Relaxed structures from a DFT study of these cases:
- an O vacancy with added 2 H near the interface of amorphous Al2O3 on amorphous SiO2
- an O vacancy near the interface of amorphous Al2O3 on amorphous SiO2

They can include metastable forms and reference structures, such as a clean host or a free molecule. Learned potentials proposed many of the starting structures, and made any amorphous part.

A periodic cell (Al52H2O147Si35, charge +1, net moment 1 μB), relaxed in r2SCAN:
236
Lattice="11 0 0 0 11 0 0 0 24.3453" pbc="T T T"
Al 5.323 1.036 0.149
Al 2.382 8.33 0.055
Al 2.489 2.956 0.173
O 2.873 6.339 0.208
Si 7.093 7.417 0.225
O 1.056 1.973 0.399
Si 8.908 5.171 0.426
O 4.18 8.696 0.359
O 4.048 2.197 0.577
Al 6.013 4.816 0.595
O 2.341 10.255 0.62
Al 0.869 0.225 0.741
Al 10.523 2.837 0.838
O 9.434 1.572 1.147
Al 9.837 7.762 1.138
O 7.668 4.365 1.186
O 6.053 6.552 1.183
O 8.076 8.318 1.209
Al 3.823 10.02 1.583
O 5.123 0.199 1.748
O 9.543 6.059 1.678
O 1.854 7.941 1.717
O 2.617 3.82 1.792
Al 2.385 6.252 1.957
O 5.443 4.139 2.107
Al 4.14 3.021 2.228
O 10.921 3.597 2.388
Al 8.491 1.288 2.52
O 10.498 8.604 2.468
O 0.616 10.889 2.498
Al 7.395 9.128 2.749
Al 1.285 9.219 2.822
O 7.482 10.864 2.756
Al 5.431 6.771 2.919
Al 7.138 4.123 3.016
Al 10.324 5.18 3.046
O 5.819 8.458 2.976
O 7.09 2.29 3.125
O 1.183 5.576 3.086
O 3.694 6.423 3.201
O 3.062 9.87 3.163
Al 5.905 0.888 3.259
Al 1.485 3.709 3.261
O 4.416 2.016 3.647
O 8.794 4.332 3.766
Al 0.32 0.916 3.886
O 9.6 1.413 3.914
O 1.664 2.015 3.891
O 6.405 5.63 3.949
Al 10.152 8.105 4.128
O 8.361 8.473 4.074
O 10.062 6.393 4.321
O 2.783 4.064 4.451
O 0.903 8.59 4.476
Al 3.827 10.297 4.677
O 5.522 10.845 4.68
Al 2.99 5.761 4.792
Al 3.164 2.346 5.012
Al 9.362 2.658 5.176
O 10.897 3.512 5.285
Al 9.082 5.354 5.404
O 0.232 10.995 5.435
O 2.977 0.543 5.609
O 3.455 8.835 5.615
Al 7.599 8.304 5.676
O 4.373 5.671 5.827
Al 6.166 5.943 5.769
H 9.991 8.789 5.923
O 7.958 6.575 6.039
O 5.927 7.752 6.037
Al 1.772 8.336 5.964
O 8.345 3.813 6.081
O 7.935 10.066 6.097
Al 6.43 0.081 6.241
O 1.967 6.606 6.157
Al 9.583 10.802 6.271
Al 1.568 0.164 6.593
O 9.46 1.522 6.582
O 6.543 1.716 6.61
H 10.349 8.031 6.567
O 3.542 2.951 6.709
O 10.267 5.517 6.761
Al 4.613 8.54 6.89
Al 10.991 3.956 6.971
O 6.108 4.642 7.059
Al 7.134 3.208 7.169
O 5.562 9.976 7.237
Al 4.343 4.546 7.295
O 1.609 9.522 7.366
O 1.244 1.501 7.671
O 1.556 4.247 7.663
Al 1.875 5.948 7.896
Al 9.859 6.76 7.895
O 9.992 10.642 8.011
Al 10.5 1.409 8.3
Al 2.519 2.816 8.258
O 10.143 3.182 8.364
O 3.577 5.89 8.356
O 8.783 8.123 8.47
O 3.942 8.762 8.527
O 0.497 6.887 8.6
O 8.701 5.699 8.848
O 7.372 3.302 8.97
O 4.265 3.626 8.992
Al 2.375 9.381 9.037
Al 5.668 9.611 8.993
Al 8.91 9.766 9.099
O 7.287 10.402 9.258
Al 8.983 4.029 9.396
Al 7.728 7.056 9.434
O 6.198 7.936 9.618
O 5.027 0.116 9.716
O 1.942 2.718 9.943
Al 5.842 3.654 9.856
O 2.402 10.852 9.981
O 10.832 1.057 10.115
Al 3.743 5.33 10.165
O 1.82 5.42 10.206
O 1.911 8.207 10.346
O 5.637 5.296 10.419
Al 0.745 6.833 10.381
Al 6.653 0.647 10.497
O 9.549 9.875 10.694
Al 1.574 1.234 10.818
O 8.292 1.222 10.853
O 9.814 4.146 10.915
Si 9.653 0.41 11.129
O 5.912 2.399 11.112
Al 4.025 10.83 11.134
O 7.779 6.787 11.157
O 4.024 6.873 11.153
O 10.325 7.243 11.213
Al 1.551 3.929 11.303
Al 5.868 6.974 11.261
O 3.352 4.126 11.712
Si 2.954 7.987 11.657
O 3.697 9.332 11.921
O 5.828 10.907 11.934
O 3.082 0.984 12.078
O 0.933 2.346 12.191
O 7.601 3.972 12.2
Si 9.059 7.077 12.178
Si 9.181 4.277 12.405
O 10.176 0.592 12.646
Si 6.447 2.958 12.606
O 0.908 4.946 12.604
O 1.984 7.35 12.762
O 6.027 7.776 12.816
O 9.245 5.741 13.066
O 8.603 8.263 13.165
Si 10.765 1.965 13.299
Si 3.725 4.016 13.312
O 9.72 3.164 13.41
O 5.333 3.859 13.36
Si 6.114 0.243 13.498
O 6.891 1.682 13.495
Si 1.642 5.965 13.589
Si 3.246 1.1 13.718
Si 7.104 8.42 13.825
O 3.116 2.685 14.028
O 3.079 5.305 14.059
O 6.915 10.024 14.134
O 4.674 0.508 14.175
O 2.15 0.194 14.466
O 0.131 1.677 14.831
O 0.671 6.401 14.777
O 7.064 7.725 15.279
Si 1.057 0.603 15.597
O 0.248 10.339 16.14
Si 10.964 6.51 16.212
O 9.782 5.42 16.431
O 10.315 7.978 16.441
O 1.802 1.307 16.818
Si 6.864 7.834 16.873
O 5.39 7.276 17.237
O 1.124 6.276 17.301
Si 10.67 9.325 17.259
O 7.072 9.409 17.334
O 8.138 1.179 17.622
O 7.793 6.719 17.588
O 1.698 3.738 17.666
Si 8.826 5.496 17.75
O 8.166 3.999 17.944
O 3.189 8.308 17.916
O 9.434 9.976 18.047
Si 1.848 2.213 18.132
Si 7.95 10.582 18.096
Si 1.859 5.227 18.261
O 3.416 5.677 18.28
Si 4.21 7.102 18.291
O 0.695 8.967 18.441
Si 7.989 2.516 18.601
O 3.277 1.994 18.866
O 9.75 6.005 18.986
Si 2.189 8.981 18.984
O 0.721 1.714 19.214
O 6.505 2.281 19.248
O 2.612 10.497 19.24
O 7.279 10.764 19.577
O 1.128 5.206 19.719
O 4.715 7.27 19.843
Si 3.311 0.766 19.924
O 9.036 2.448 19.867
O 4.814 0.39 20.241
Si 6.317 0.944 20.166
Si 10.681 5.714 20.273
O 2.323 8.107 20.347
Si 0.771 1.367 20.814
O 9.76 4.7 21.125
Si 3.661 7.531 21.051
O 2.356 1.184 21.195
Si 9.572 3.131 21.248
O 10.933 0.073 21.281
O 10.99 6.871 21.323
O 0.052 2.567 21.62
O 6.602 1.337 21.683
O 3.388 6.213 21.936
O 4.275 8.659 22.039
O 9.873 8.957 22.178
O 8.543 2.847 22.464
Si 10.073 10.506 22.548
Si 10.996 7.853 22.583
O 8.646 0.229 22.758
Si 7.693 1.524 22.839
O 1.492 8.347 22.944
O 2.487 4.079 23.251
Si 3.435 5.368 23.302
Si 5.023 9.168 23.339
O 5.075 10.741 23.407
O 6.438 8.376 23.493
O 4.959 4.902 23.624
O 7.972 6.217 23.891
O 10.472 7.253 24.001
O 10.81 10.524 23.972
O 6.855 1.758 24.208
O 10.013 4.201 24.219

A periodic cell (Al52H2O147Si35, charge +2), relaxed in r2SCAN:
236
Lattice="11 0 0 0 11 0 0 0 24.3453" pbc="T T T"
Al 5.401 1.044 0.112
Al 2.526 2.895 0.139
Al 2.379 8.22 0.07
O 2.91 6.316 0.223
O 1.058 1.954 0.337
Si 7.088 7.493 0.299
O 4.104 8.799 0.331
Si 8.882 5.183 0.425
O 4.108 2.178 0.557
Al 6.019 4.944 0.649
Al 0.594 0.267 0.799
Al 10.56 2.849 0.796
O 2.102 10.229 0.778
Al 9.914 7.723 0.999
O 9.63 1.449 1.177
O 7.649 4.4 1.217
O 8.168 8.331 1.236
O 6.054 6.696 1.335
Al 3.716 10.178 1.479
O 5.16 0.168 1.699
O 9.576 6.057 1.654
O 2.627 3.743 1.773
O 1.984 7.903 1.768
Al 2.491 6.242 2.003
O 5.426 4.171 2.099
Al 4.168 3.004 2.212
O 10.657 8.56 2.272
O 10.948 3.584 2.354
Al 8.522 1.285 2.48
O 0.52 10.92 2.581
Al 1.395 9.322 2.676
O 7.526 10.847 2.722
Al 7.747 9.142 2.822
O 7.082 2.262 3.039
Al 7.12 4.088 3.027
Al 10.351 5.137 3.017
O 1.239 5.553 3.062
Al 5.556 6.74 3.115
O 3.137 9.934 3.126
Al 5.909 0.856 3.222
Al 1.517 3.696 3.235
O 3.786 6.466 3.273
O 4.394 1.974 3.623
O 6.431 8.228 3.605
O 8.801 4.305 3.737
O 9.547 1.471 3.935
Al 10.392 8.02 3.915
Al 0.248 0.927 3.957
O 1.583 2.043 3.991
O 6.38 5.463 4.041
O 8.82 8.722 4.165
O 10.136 6.368 4.272
O 2.825 4.056 4.415
O 0.977 8.649 4.406
Al 3.819 10.345 4.679
O 5.52 10.841 4.652
Al 3.02 5.741 4.826
Al 3.141 2.349 5.027
Al 9.303 2.769 5.139
O 10.809 3.675 5.29
Al 7.428 8.295 5.344
Al 9.097 5.398 5.371
O 0.1 10.955 5.477
O 2.909 0.536 5.61
O 3.505 8.851 5.583
O 7.931 6.629 5.816
O 4.381 5.622 5.867
Al 6.185 5.9 5.861
Al 1.841 8.357 5.904
O 7.893 10.065 6.013
O 8.287 3.903 6.075
Al 6.407 0.087 6.225
O 1.967 6.631 6.157
O 5.915 7.686 6.207
H 10.238 8.096 6.322
Al 9.44 10.941 6.271
O 6.551 1.735 6.546
Al 1.487 0.161 6.592
O 9.412 1.645 6.578
O 3.501 2.954 6.722
O 10.201 5.651 6.794
H 10.516 8.606 6.796
Al 4.606 8.555 6.919
Al 10.918 4.052 6.992
Al 7.134 3.204 7.184
O 6.101 4.642 7.167
O 5.518 10.023 7.234
Al 4.325 4.54 7.342
O 1.587 9.508 7.332
O 1.506 4.284 7.65
O 1.186 1.515 7.653
Al 1.861 5.975 7.938
O 9.894 10.69 7.982
Al 9.806 6.686 8.106
Al 10.463 1.459 8.314
Al 2.458 2.833 8.252
O 10.101 3.24 8.38
O 3.561 5.903 8.375
O 8.78 8.09 8.523
O 3.913 8.791 8.531
O 0.469 6.925 8.629
O 8.591 5.655 8.909
O 7.335 3.242 8.991
O 4.218 3.625 9.011
Al 2.35 9.407 9.031
Al 5.637 9.644 8.996
Al 8.87 9.766 9.104
O 7.258 10.417 9.253
Al 8.916 3.986 9.466
Al 7.637 7.06 9.457
O 5.003 0.148 9.719
O 6.144 7.973 9.65
O 1.88 2.737 9.931
Al 5.801 3.657 9.864
O 2.37 10.879 9.964
O 10.801 1.077 10.105
Al 3.716 5.338 10.185
O 1.79 5.439 10.188
O 1.896 8.235 10.334
O 5.609 5.307 10.421
Al 0.742 6.861 10.44
Al 6.628 0.672 10.504
O 9.537 9.892 10.682
O 8.271 1.241 10.842
Al 1.548 1.251 10.823
O 9.798 4.137 10.946
Si 9.628 0.426 11.126
O 5.882 2.415 11.129
Al 4.011 10.855 11.14
O 7.724 6.798 11.177
O 3.993 6.884 11.173
O 10.262 7.239 11.177
Al 1.502 3.94 11.296
Al 5.829 6.992 11.301
O 3.308 4.139 11.706
Si 2.931 8.015 11.651
O 3.669 9.357 11.925
O 5.811 10.92 11.937
O 3.058 1.012 12.063
O 0.901 2.356 12.196
O 7.584 3.979 12.212
Si 9.017 7.091 12.179
Si 9.164 4.288 12.438
O 10.145 0.607 12.642
Si 6.417 2.978 12.62
O 0.858 4.969 12.581
O 1.909 7.356 12.699
O 5.992 7.793 12.85
O 9.216 5.762 13.073
O 8.575 8.293 13.149
Si 10.739 1.97 13.314
Si 3.688 4.033 13.308
O 9.705 3.179 13.445
O 5.298 3.888 13.354
Si 6.087 0.259 13.506
O 6.861 1.701 13.506
Si 1.597 5.983 13.569
Si 3.213 1.117 13.708
Si 7.086 8.441 13.84
O 3.08 2.701 14.022
O 3.035 5.331 14.037
O 6.886 10.043 14.149
O 4.64 0.527 14.166
O 2.115 0.19 14.424
O 0.633 6.439 14.748
O 0.104 1.657 14.841
O 7.092 7.736 15.286
Si 1.041 0.572 15.584
O 0.245 10.301 16.129
Si 10.945 6.499 16.197
O 9.764 5.403 16.389
O 10.294 7.956 16.47
O 1.815 1.252 16.8
Si 6.878 7.821 16.879
O 5.397 7.265 17.213
O 1.125 6.234 17.256
Si 10.675 9.305 17.27
O 7.085 9.388 17.362
O 8.131 1.156 17.611
O 1.713 3.691 17.598
O 7.793 6.695 17.593
Si 8.819 5.462 17.716
O 8.153 3.97 17.901
O 3.189 8.271 17.912
Si 1.867 2.178 18.1
O 9.454 9.973 18.068
Si 7.965 10.566 18.108
Si 1.879 5.178 18.194
O 3.433 5.636 18.215
Si 4.216 7.064 18.258
O 0.708 8.943 18.445
Si 7.995 2.498 18.577
O 3.302 1.98 18.831
O 9.765 5.932 18.949
Si 2.206 8.97 18.976
O 0.75 1.687 19.2
O 2.63 10.49 19.202
O 6.524 2.273 19.258
O 7.316 10.763 19.6
O 1.163 5.139 19.661
O 9.066 2.446 19.827
O 4.721 7.207 19.817
Si 3.339 0.752 19.887
O 4.837 0.358 20.21
Si 6.33 0.933 20.163
Si 10.724 5.659 20.213
O 2.363 8.137 20.365
Si 0.815 1.329 20.797
Si 3.694 7.511 21.029
O 9.828 4.674 21.127
O 2.402 1.173 21.171
Si 9.607 3.103 21.213
O 0.07 6.849 21.214
O 0.024 0.009 21.286
O 0.068 2.509 21.609
O 6.571 1.331 21.697
O 3.382 6.215 21.939
O 4.362 8.613 22.019
O 9.89 8.891 22.103
O 8.569 2.814 22.422
Si 0.009 7.782 22.498
Si 10.09 10.436 22.489
O 8.671 0.188 22.625
Si 7.735 1.483 22.783
O 1.471 8.292 22.979
O 2.573 4.05 23.248
Si 3.478 5.366 23.295
Si 4.997 9.221 23.326
O 4.97 10.798 23.369
O 5.023 5.004 23.64
O 6.434 8.501 23.621
O 10.418 7.096 23.86
O 7.873 6.237 23.954
O 10.713 10.407 23.973
O 6.988 1.648 24.221
O 9.939 4.17 24.206

A periodic cell (Al52H2O147Si35, charge +4), relaxed in r2SCAN:
236
Lattice="11 0 0 0 11 0 0 0 24.3453" pbc="T T T"
Al 5.332 1.014 0.133
Al 2.496 2.959 0.134
Al 2.453 8.299 0.072
O 2.885 6.346 0.169
Si 7.189 7.452 0.294
O 1.075 1.976 0.442
Si 8.933 5.167 0.411
O 4.233 8.719 0.363
O 4.022 2.147 0.533
Al 5.994 4.854 0.482
O 2.349 10.234 0.718
Al 0.912 0.233 0.809
Al 10.553 2.847 0.878
O 7.638 4.353 1.031
O 9.403 1.61 1.125
O 6.106 6.553 1.182
Al 9.934 7.717 1.23
O 8.18 8.287 1.334
Al 3.841 9.982 1.637
O 5.125 0.168 1.729
O 9.602 6.007 1.679
O 1.958 7.926 1.738
O 2.652 3.83 1.768
O 5.431 4.065 1.937
Al 2.436 6.236 1.954
Al 4.15 2.958 2.178
O 0.014 3.615 2.408
Al 8.44 1.263 2.486
O 10.676 8.466 2.566
O 0.662 10.903 2.582
Al 7.066 4.031 2.832
O 7.446 10.839 2.763
Al 7.503 9.101 2.864
Al 1.376 9.207 2.851
Al 5.509 6.687 2.956
O 7.017 2.231 3.135
Al 10.303 5.135 3.101
Al 1.583 3.771 3.248
O 1.228 5.607 3.163
O 3.752 6.411 3.191
O 6.016 8.309 3.186
O 3.168 9.726 3.244
Al 5.847 0.79 3.284
O 8.75 4.164 3.439
O 4.352 1.94 3.611
O 9.581 1.534 3.836
Al 0.244 0.961 3.922
O 6.332 5.38 3.885
O 1.53 2.135 4.07
O 8.71 8.872 4.137
O 9.923 6.375 4.341
Al 10.309 8.095 4.29
O 2.927 4.081 4.432
O 1.033 8.725 4.578
O 5.481 10.704 4.693
Al 9.053 2.991 4.79
Al 3.028 5.799 4.767
Al 3.857 9.99 4.847
H 8.435 9.449 4.942
Al 3.126 2.232 4.975
O 10.417 3.957 5.386
O 0.013 0.21 5.557
O 2.886 0.337 5.582
Al 6.35 5.364 5.732
Al 9.04 5.605 5.654
O 7.816 4.172 5.775
O 3.588 8.496 5.847
O 4.502 5.837 5.882
O 7.614 6.716 5.871
O 8.114 10.244 6.042
H 10.286 8.184 6.077
Al 1.804 8.26 6.069
O 1.881 6.503 6.175
Al 6.444 10.819 6.199
Al 9.402 0.365 6.345
O 8.736 1.975 6.253
Al 1.46 0.092 6.592
O 3.34 2.887 6.637
O 6.197 1.412 6.748
Al 7.225 2.796 6.948
Al 7.272 8.001 7.023
Al 10.692 4.062 7.106
O 5.985 9.29 7.052
O 5.843 4.131 7.153
Al 4.123 4.457 7.162
O 9.86 5.632 7.22
Al 4.381 7.463 7.302
O 1.519 9.478 7.425
O 1.353 4.219 7.598
O 1.242 1.411 7.726
O 6.059 6.915 7.81
Al 1.677 5.9 8.021
O 9.819 0.098 8.063
Al 2.359 2.8 8.207
O 3.493 6.047 8.169
O 8.635 8.222 8.209
O 10.021 3.073 8.445
O 3.882 8.762 8.519
Al 10.766 1.48 8.744
O 7.397 3.038 8.745
Al 9.587 6.732 8.663
O 0.375 6.95 8.713
Al 5.559 9.615 8.827
O 3.894 3.665 8.88
Al 8.812 9.874 8.977
O 7.2 10.519 9.012
Al 2.318 9.347 9.085
Al 5.721 3.571 9.171
O 8.275 5.599 9.205
O 4.954 0.157 9.512
Al 6.688 6.504 9.533
Al 8.766 3.865 9.568
O 1.667 2.648 9.885
O 5.553 5.175 9.897
O 1.819 5.388 9.895
O 6.029 8.264 9.907
Al 3.717 5.253 10.112
O 2.391 10.796 10.076
Al 6.631 0.758 10.22
O 10.925 0.895 10.39
Al 0.651 6.717 10.533
O 1.843 8.14 10.477
O 9.403 9.852 10.619
O 8.31 1.232 10.741
O 5.838 2.484 10.676
O 9.884 7.13 10.726
O 10.163 4.134 10.84
Al 1.642 1.228 10.98
Al 4.088 10.85 11.016
Al 1.296 3.994 11.112
Si 9.572 0.338 11.205
O 4.047 6.765 11.259
O 7.236 6.832 11.305
O 7.805 3.892 11.523
O 3.147 4.11 11.542
Al 5.636 7.873 11.585
O 4.037 9.178 11.611
O 5.882 0.03 11.746
Si 2.993 7.967 11.658
Si 8.727 7.089 11.942
O 3.143 0.939 12.083
Si 6.426 3.15 12.078
O 0.94 5.65 12.122
Si 9.262 4.296 12.224
O 0.935 2.457 12.287
O 10.043 0.637 12.731
O 5.387 4.187 12.781
O 9.13 5.769 12.811
O 2.222 7.696 13.036
O 8.615 8.31 12.994
O 6.812 1.992 13.137
Si 3.769 4.105 13.058
O 5.978 8.302 13.196
Si 6.264 0.458 13.286
Si 10.712 2.007 13.327
O 9.683 3.254 13.348
Si 1.679 6.217 13.497
Si 3.431 1.163 13.712
O 2.982 5.298 13.839
O 3.463 2.763 13.907
Si 7.324 8.787 13.907
O 7.318 10.438 13.944
O 4.85 0.494 14.074
O 2.288 0.385 14.512
O 0.6 6.365 14.654
O 0.141 1.75 14.841
O 7.406 8.159 15.383
Si 1.138 0.729 15.611
Si 0 6.586 16.145
O 0.384 10.412 16.103
O 9.798 5.54 16.439
O 10.414 8.079 16.384
O 1.825 1.434 16.856
Si 6.99 8.055 16.938
O 1.214 6.351 17.165
O 5.498 7.457 17.176
Si 10.776 9.418 17.22
O 7.111 9.591 17.507
O 7.87 6.888 17.641
O 8.231 1.33 17.672
O 1.735 3.838 17.694
Si 8.878 5.633 17.779
O 3.266 8.392 17.895
O 8.204 4.149 17.988
O 9.537 10.102 17.991
O 3.519 5.774 18.128
Si 1.897 2.324 18.178
Si 1.952 5.352 18.181
Si 4.312 7.192 18.228
Si 8.075 10.741 18.173
O 0.781 9.041 18.42
Si 8.057 2.666 18.639
O 3.332 2.108 18.902
O 9.815 6.101 19.02
Si 2.277 9.081 18.97
O 2.698 10.604 19.189
O 0.776 1.82 19.269
O 6.575 2.407 19.287
O 1.26 5.437 19.657
O 7.465 10.943 19.682
O 4.773 7.287 19.797
Si 3.395 0.851 19.923
O 9.102 2.593 19.902
O 4.91 0.465 20.212
Si 6.397 1.06 20.201
Si 10.809 5.84 20.268
O 2.431 8.24 20.348
Si 0.847 1.408 20.848
Si 3.738 7.552 21.025
O 9.978 4.767 21.147
O 2.433 1.212 21.209
O 0.001 0.103 21.296
Si 9.663 3.219 21.295
O 0.064 6.994 21.334
O 6.62 1.509 21.719
O 0.091 2.558 21.707
O 3.327 6.237 21.864
O 4.432 8.578 22.06
O 9.909 9.026 22.234
O 8.569 2.968 22.474
Si 0.066 7.94 22.621
Si 10.114 10.588 22.568
O 8.701 0.348 22.724
Si 7.731 1.626 22.877
O 1.561 8.46 22.957
O 2.491 4.088 23.219
Si 3.425 5.391 23.232
O 5.123 10.754 23.344
Si 5.111 9.177 23.36
O 4.967 4.969 23.502
O 6.558 8.472 23.606
O 8.091 6.304 23.901
O 10.588 7.341 24.05
O 10.825 10.606 24.006
O 6.877 1.765 24.241
O 10.058 4.194 24.222

A periodic cell (Al52H2O147Si35, charge +2), relaxed in r2SCAN:
236
Lattice="11 0 0 0 11 0 0 0 24.3453" pbc="T T T"
Al 5.363 1.028 0.123
Al 2.522 2.97 0.133
Al 2.454 8.267 0.063
O 2.934 6.328 0.162
Si 7.214 7.475 0.324
Si 8.972 5.185 0.419
O 4.226 8.724 0.354
O 1.102 2.004 0.461
O 4.041 2.15 0.547
Al 6.044 4.875 0.485
Al 0.884 0.259 0.804
O 2.312 10.22 0.765
Al 10.572 2.87 0.895
O 7.677 4.363 1.046
O 9.464 1.609 1.175
O 6.129 6.571 1.209
Al 9.975 7.719 1.232
O 8.216 8.297 1.36
Al 3.853 10.013 1.603
O 5.163 0.166 1.714
O 9.618 6.019 1.706
O 1.973 7.886 1.723
O 2.679 3.861 1.768
O 5.462 4.065 1.924
Al 2.493 6.216 1.952
Al 4.174 2.97 2.184
O 0.046 3.663 2.424
Al 8.46 1.251 2.492
O 10.705 8.476 2.563
O 0.662 10.928 2.579
Al 7.085 4.02 2.834
Al 1.421 9.234 2.778
O 7.476 10.82 2.807
Al 7.591 9.082 2.926
Al 5.551 6.683 2.986
O 7.029 2.217 3.136
Al 10.297 5.141 3.129
O 3.8 6.416 3.185
O 3.222 9.732 3.208
Al 5.854 0.763 3.287
Al 1.612 3.775 3.261
O 1.329 5.624 3.254
O 6.127 8.265 3.282
O 8.75 4.177 3.472
O 4.364 1.93 3.603
Al 0.247 0.961 3.927
O 9.581 1.531 3.864
O 6.333 5.348 3.903
O 1.534 2.14 4.078
O 8.819 8.879 4.196
Al 10.429 8.101 4.331
O 2.977 4.061 4.429
O 9.968 6.385 4.361
O 1.141 8.775 4.484
Al 2.97 5.807 4.726
O 5.45 10.684 4.697
Al 9.046 2.988 4.8
Al 3.814 9.947 4.854
Al 3.139 2.219 4.972
H 8.495 9.429 4.993
O 10.417 3.94 5.389
O 0.009 0.205 5.564
O 2.881 0.34 5.578
Al 9.03 5.607 5.629
Al 6.331 5.363 5.743
O 7.8 4.17 5.803
O 4.472 5.836 5.874
O 7.604 6.716 5.869
O 3.491 8.483 5.879
H 10.678 8.124 6.109
Al 1.586 8.237 6.079
O 8.087 10.243 6.066
O 1.85 6.473 6.181
Al 6.413 10.825 6.197
Al 9.387 0.361 6.331
O 8.726 1.972 6.262
Al 1.462 0.093 6.593
O 3.316 2.881 6.641
O 6.168 1.419 6.737
Al 7.209 2.785 6.943
Al 7.231 8.005 7.007
Al 10.672 4.058 7.102
Al 4.088 4.465 7.137
O 5.95 9.298 7.051
O 5.811 4.132 7.17
O 9.838 5.622 7.207
Al 4.312 7.476 7.271
O 1.494 9.512 7.456
O 1.327 4.211 7.612
O 1.224 1.414 7.729
O 6.016 6.924 7.795
Al 1.648 5.901 7.998
O 9.791 0.1 8.057
Al 2.34 2.801 8.206
O 3.462 6.047 8.174
O 8.604 8.222 8.191
O 10.003 3.074 8.447
O 3.861 8.755 8.54
Al 9.562 6.735 8.621
Al 10.739 1.475 8.728
O 7.383 3.043 8.742
O 0.345 6.942 8.714
Al 5.528 9.598 8.827
O 3.867 3.673 8.878
Al 8.78 9.873 8.956
O 7.171 10.52 9.009
Al 5.7 3.585 9.138
Al 2.3 9.353 9.078
O 8.254 5.611 9.194
O 4.925 0.149 9.509
Al 6.661 6.519 9.519
Al 8.747 3.88 9.553
O 1.656 2.649 9.89
O 5.535 5.18 9.887
O 1.792 5.388 9.897
O 6.031 8.267 9.913
Al 3.694 5.259 10.084
O 2.364 10.793 10.088
Al 6.6 0.755 10.207
O 10.898 0.905 10.381
Al 0.623 6.715 10.528
O 1.816 8.138 10.476
O 9.386 9.851 10.596
O 8.277 1.222 10.748
O 5.813 2.487 10.657
O 9.862 7.128 10.74
O 10.14 4.136 10.836
Al 1.618 1.229 10.976
Al 4.06 10.846 11.012
Al 1.283 3.998 11.107
Si 9.547 0.333 11.19
O 4.028 6.763 11.25
O 7.21 6.805 11.313
O 7.783 3.889 11.515
O 3.129 4.112 11.536
Al 5.627 7.862 11.578
Si 2.972 7.963 11.648
O 4.012 9.177 11.612
O 5.851 0.034 11.74
Si 8.699 7.076 11.942
O 3.123 0.944 12.081
Si 6.402 3.148 12.059
O 0.919 5.642 12.127
Si 9.239 4.29 12.219
O 0.913 2.452 12.287
O 10.026 0.623 12.717
O 5.369 4.186 12.771
O 9.108 5.758 12.817
Si 3.752 4.107 13.048
O 2.205 7.691 13.03
O 8.588 8.306 12.986
O 6.782 1.993 13.125
O 5.954 8.302 13.191
Si 6.24 0.456 13.278
Si 10.689 1.994 13.321
O 9.655 3.237 13.336
Si 1.66 6.215 13.498
Si 3.408 1.165 13.71
O 2.97 5.299 13.834
O 3.447 2.766 13.9
Si 7.301 8.781 13.908
O 7.293 10.436 13.932
O 4.828 0.496 14.072
O 2.262 0.389 14.505
O 0.591 6.365 14.659
O 0.111 1.733 14.834
O 7.394 8.152 15.376
Si 1.121 0.731 15.619
O 0.382 10.416 16.127
Si 10.997 6.59 16.161
O 9.8 5.539 16.443
O 10.419 8.085 16.38
O 1.822 1.468 16.832
Si 6.99 8.049 16.943
O 1.222 6.356 17.164
O 5.499 7.445 17.157
Si 10.773 9.411 17.246
O 7.111 9.593 17.49
O 7.883 6.89 17.634
O 8.244 1.327 17.671
O 1.743 3.852 17.681
Si 8.883 5.634 17.795
O 3.281 8.417 17.888
O 8.209 4.147 17.99
O 9.534 10.09 18.008
O 3.517 5.788 18.134
Si 1.894 2.338 18.173
Si 1.953 5.362 18.194
Si 4.314 7.21 18.215
Si 8.071 10.743 18.175
O 0.786 9.02 18.428
Si 8.059 2.66 18.651
O 3.333 2.115 18.881
O 9.837 6.111 19.013
Si 2.288 9.085 18.969
O 2.679 10.619 19.172
O 0.775 1.827 19.251
O 6.573 2.408 19.281
O 1.257 5.424 19.663
O 7.448 10.94 19.673
O 4.798 7.297 19.779
Si 3.389 0.858 19.908
O 9.111 2.583 19.903
O 4.902 0.473 20.192
Si 6.392 1.071 20.202
Si 10.803 5.832 20.283
O 2.463 8.253 20.348
Si 0.838 1.41 20.838
Si 3.767 7.56 21.012
O 2.431 1.231 21.192
O 9.954 4.77 21.15
O 0.015 0.088 21.259
Si 9.662 3.217 21.3
O 0.085 6.981 21.344
O 6.607 1.473 21.729
O 0.101 2.567 21.694
O 3.377 6.235 21.852
O 4.488 8.566 22.051
O 9.923 9.016 22.24
O 8.579 2.961 22.484
Si 10.133 10.579 22.543
Si 0.076 7.935 22.628
O 8.717 0.341 22.694
Si 7.746 1.615 22.852
O 1.581 8.435 22.954
O 2.559 4.079 23.203
Si 3.48 5.39 23.218
Si 5.119 9.185 23.363
O 5.083 10.761 23.356
O 5.027 4.986 23.495
O 6.573 8.506 23.652
O 8.092 6.314 23.924
O 10.86 10.635 23.968
O 10.602 7.312 24.055
O 6.912 1.749 24.241
O 10.099 4.219 24.242
